We ran DFT (r2SCAN) on Ag1 F6 Ta1 (#132) and found that its electrons per atom (filled shells, Ag 4d) is 10, its band centre from the valence band top (filled shells, Ag 4d) is -0.39 eV, its electrons per atom (filled shells, Ta 5d) is 2.0, its band centre from the valence band top (filled shells, Ta 5d) is -5.63 eV, its electrons per atom (filled shells, F 2p) is 5.5 and its band centre from the valence band top (filled shells, F 2p) is -4.18 eV.

When CaLa5Ir4 (C2/m) is calculated with DFT (r2SCAN), the electrons per atom (filled shells, La 5d) is 2.2, the band centre from the Fermi level (filled shells, La 5d) is -2.38 eV, the electrons per atom (filled shells, La 4f) is 0.2, the band centre from the Fermi level (filled shells, La 4f) is -2.09 eV, the electrons per atom (filled shells, Ir 5d) is 8.1 and the band centre from the Fermi level (filled shells, Ir 5d) is -2.37 eV.

When In1 Mg2 Pd2 (#166) is calculated with DFT (r2SCAN), the electrons per atom (filled shells, Pd 4d) is 9.5, the band centre from the Fermi level (filled shells, Pd 4d) is -3.19 eV, the electrons per atom (filled shells, In 5s) is 1.4, the band centre from the Fermi level (filled shells, In 5s) is -6.03 eV, the electrons per atom (filled shells, In 5p) is 2.8 and the band centre from the Fermi level (filled shells, In 5p) is -3.16 eV.

We ran DFT (r2SCAN) on C2 N1 O1 Sc4 (#119) and found that its electrons per atom (filled shells, Sc 3d) is 1.6, its band centre from the Fermi level (filled shells, Sc 3d) is -2.29 eV, its electrons per atom (filled shells, C 2p) is 3.4, its band centre from the Fermi level (filled shells, C 2p) is -1.29 eV, its electrons per atom (filled shells, O 2p) is 5.0 and its band centre from the Fermi level (filled shells, O 2p) is -4.75 eV.

When Ir4 La1 Y1 (#216) is calculated with DFT (r2SCAN), the electrons per atom (filled shells, Ir 5d) is 7.9 and the band centre from the Fermi level (filled shells, Ir 5d) is -2.84 eV.

When Sr3Zn2Ge2 (C2/m) is calculated with DFT (r2SCAN), the electrons per atom (filled shells, Zn 3d) is 10, the band centre from the Fermi level (filled shells, Zn 3d) is -7.47 eV, the electrons per atom (filled shells, Ge 4s) is 1.7, the band centre from the Fermi level (filled shells, Ge 4s) is -8.02 eV, the electrons per atom (filled shells, Ge 4p) is 3.9 and the band centre from the Fermi level (filled shells, Ge 4p) is -1.78 eV.

We ran r2SCAN+rVV10 on Cl8 Hg2 K2 Pt1 (#12) and found that its electrons per atom (filled shells, Cl 3p) is 5.5 and its band centre from the valence band top (filled shells, Cl 3p) is -2.84 eV.

When B1 Ni3 (#62) is calculated with DFT (r2SCAN), the electrons per atom (filled shells, Ni 3d) is 8.8, the band centre from the Fermi level (filled shells, Ni 3d) is -2.09 eV, the electrons per atom (filled shells, B 2p) is 2.8 and the band centre from the Fermi level (filled shells, B 2p) is -4.87 eV.